Calculated properties

[rev-vdW-DF2//r2SCAN+rVV10] Sn(NMe2)4 adsorbed on bare hexagonal La2O3(0001), 0.83 intact molecules per nm² (remark: not checked against measurements): ΔE_ads (negative means binding) = -1.94 eV
[r2SCAN+rVV10] layered hexagonal (held flat) AlN with Ga on 12.5% of the cation sites and La on 12.5% of the cation sites, stress-free, one quasi-random Al36Ga6La6N48 cell (remark: not checked against measurements): energy referenced to the wurtzite polymorph = 309.3 meV per formula unit
[HSE06-D3(BJ)//r2SCAN+rVV10] (111) surface of β-PbF2, reaction Pb* + 2 F* + HBr(g) → Pb vacancy + PbFBr(g) + HF(g) at a top Pb atom (originally bonded to 7 F), 1.35 nm² surface cell (remark: r2SCAN+rVV10 missed its lab check on which materials etch; may include a rearrangement of the surface; the vacancy's form may be peculiar to r2SCAN+rVV10): overall reaction energy, normalized per atom removed = 2.52 eV
[HSE06 on r2SCAN+rVV10 geometries] monoclinic (P21/c) Hf0.5Zr0.5O2 with Y on 12.5% of the cation sites and compensating vacancies on 3.12% of the O sites, clamped to the polar phase's (001) plane at 0% biaxial strain, in its own lowest orientation, one quasi-random Hf14Zr14Y4O62 cell (remark: not checked against measurements): relative energy (polar Pca2_1 film = 0) = -29.2 meV per formula unit
[rev-vdW-DF2 with HSE06 band edges] zinc-blende BN, Er incorporated on the B sublattice, μi = μi(pure element) for every species (remark: not converged with the cell's size; the guest's 4f shell is frozen; not checked against measurements): defect formation energy E^f for a mid-gap Fermi level = 9.50 eV, thermodynamically stable charge state at EF = E_VBM + Eg/2 = 0.00 e
[LAK on r2SCAN geometries] In-Ga-O in the amorphous phase (In:Ga at. ratio 1:2), Ga atom (bonded to 4 O at 1.80 to 1.92 Å), undefected host, quenched structure no. 4 (remark: such values missed their lab check; a learned potential made the glass): C_Q (e²qQ/h) of ⁷¹Ga = -31.2 MHz
[r2SCAN+rVV10] single Mg atom adsorbed on the pristine β-Mo2N(001) surface (remark: this method missed its lab check on barriers; the slab's magnetism may be an artefact): surface migration energy by the hopping mechanism, easiest direction = 0.435 eV
[r2SCAN on r2SCAN+rVV10 geometries] pristine GaAs(110), F atom (bonded to As of the surface) of reacted XeF2 (split into Xe (with no bond to the surface), F (on Ga) and F (on As)), adsorbed at a surface density of 0.74 × 10¹⁴ per cm² (remark: other products may be lower): initial-state Bader charge of F (no core hole) = -0.67 e, Bader charge on core-ionised F, counting the hole's positive charge = 0.01 e, Bader electrons gained by the adsorbate upon core-hole creation (overestimates the charge transfer) = 0.29